Calculated properties

r2SCAN predicts that Sr3MgGe2O8 (C2/c) has a r2SCAN gap without the coupling of 4.62 eV.
r2SCAN+U+rVV10 predicts that Cs3TlCo2Br8 (P-3m1) has a formation energy of -1.30 eV per atom.
r2SCAN+rVV10 predicts that C10H8Cl2N2O2 (Cc) has an energy above hull of 332 meV/atom, a cohesive energy of 4.93 eV/atom and a density of 1.73 g/cm³.
r2SCAN predicts that La2PdGe (Amm2) has a quadrupole coupling size (Ge) of 23.8 MHz and a highest NQR line (Ge) of 3.80 MHz.